| Compound | Space group | Case | Functional | Remark | Result |
|---|---|---|---|---|---|
| lone Sn ad-atom on Re(0001) | - | - | DFT-PBEsol | the same calculation in r2SCAN+rVV10 missed its lab check on metal adatoms | E_ads (vs. isolated atom, negative = bound) -4.441 eV |
| Si(111), with one H on each top Si atom, after 5.2 exchanges per nm² of H for F | - | one impact of a neutral 50 eV Ar atom, incident along the normal, aimed at a point 0.1 Å from the highest Si atom, on a line that passes 0.10 Å from H 1.5 Å above the top and 0.10 Å from Si at the top, slab at 0 K, depths below the host's highest atom, negative above it | r2SCAN molecular dynamics | one trajectory, not a mean | E_k(slab) after 0.8 fs 0.00 eV; E_k(slab) after 5 fs 0.00 eV; E_k(slab) after 9.2 fs 0.05 eV; E_k(slab) after 13.4 fs 0.44 eV; E_k(slab) after 16.7 fs 3.05 eV; E_k(slab) after 18.2 fs 9.33 eV |
| ordered Hf0.5Zr0.5O2 | Pc, no. 7 | Cr on the Hf site (Cr_Hf), polar orthorhombic phase, Hf and Zr in alternate (001) planes, charge +1, spin 1/2, about C1 symmetry, nucleus: O with 1 Cr at 1.86 Å and 2 Zr at 2.10 to 2.21 Å, 1.86 Å from the atom with the most spin | r2SCAN on HSE06 geometries | may be spin-contaminated | C_Q(¹⁷O) -4.58 MHz; Voronoi atomic spin population ρ 0.036 electrons |
| a-InGaZnO4 (cooling rate 270 K/ps) | - | Ga atom (bonded to 5 O; 3.44 Å from the defect) at an O vacancy with one H 2.3 Å away (charge -1; as H on metal; the missing O was bonded to 2 In and 2 Zn; the metals nearest to the vacant site are Zn at 1.6 Å, In at 1.8 Å, Zn at 1.9 Å, In at 2.3 Å and Ga at 3.4 Å) | DFT (r2SCAN) | such values missed their lab check; a learned potential made the glass; it may ionize in a larger cell; metals trap two of the electrons, and in HSE06 such forms are almost never as stable as charge +1 | C_Q(⁷¹Ga) 23.2 MHz; η_Q 0.67 |
| fluorinated anatase TiO2(001), with 4.7 terminal F per nm² | - | recoil ejection of Ti from the surface, kick along the outward normal to the Ti atom, which has 5 Ti-O bonds to the surface and lies 1.67 Å below the highest atom, 1.28 nm² cell at 0 K, one trajectory after a recoil of 15.93 eV, the departing fragment being the kicked atoms with any ligands that hung on them, less any that have broken away | r2SCAN molecular dynamics | - | force pulling the departing fragment back at t = 6.91 fs 7.09 eV/Å; force pulling the departing fragment back at t = 14.71 fs 5.59 eV/Å; force pulling the departing fragment back at t = 22.19 fs 7.21 eV/Å; force pulling the departing fragment back at t = 33.7 fs 6.91 eV/Å; force pulling the departing fragment back at t = 48.89 fs -3.85 eV/Å; force pulling the departing fragment back at t = 65.46 fs 6.17 eV/Å |
| unpassivated Cu(110) surface | - | reaction H2 → H* + H* (dissociative adsorption), 1.08 nm² cell | rev-vdW-DF2//r2SCAN+rVV10 | r2SCAN+rVV10 missed its lab check on barriers | forward reaction barrier from the adsorbed state 0.52 eV; saddle-point energy relative to the separated reactants 0.50 eV; ΔE‡_rev 0.81 eV; E_a,overall (largest energy increase from any state to a later one) 0.52 eV |
| amorphous indium gallium zinc oxide with an atomic ratio of In:Ga:Zn = 1:3:6 | - | 12 O atoms (those within 4 Å of the defect) at interstitial H (charge -1; as H on metal; nearest metals Zn at 1.7 Å, Ga at 1.7 Å, Zn at 2.5 Å, Zn at 2.9 Å and Zn at 3.1 Å) | DFT (r2SCAN) | not checked against measurements; a learned potential made the glass; usually not the lowest form at this charge; without the cell's charged background, about 0.2 eV higher per unit of positive charge | initial-state contribution to the mean oxygen 1s binding-energy shift from the same atoms in the absence of the defect -0.22 eV |
| an O vacancy near the interface of Al2O3 on As-terminated In0.5Ga0.5As(001) | - | 5.2 Å into the amorphous Al2O3 from interface 1, the upper As-terminated (001) face of In0.5Ga0.5As against Al2O3, total charge 0, reaction: the O vacancy + H2 → 2 H on its cations | DFT (r2SCAN) | one path at one site in one model; only H's modes are counted, with one too many at the saddle; not checked against measurements | zero-point energy correction to the forward activation energy, with hydrogen -0.002 eV; ZPE correction to the forward barrier (D) -0.002 eV; zero-point shift of the backward barrier, protium -0.028 eV; zero-point correction to the reverse barrier with deuterium -0.020 eV; zero-point energy correction to the reaction energy, with hydrogen 0.025 eV; ZPE correction to the reaction energy (D) 0.018 eV |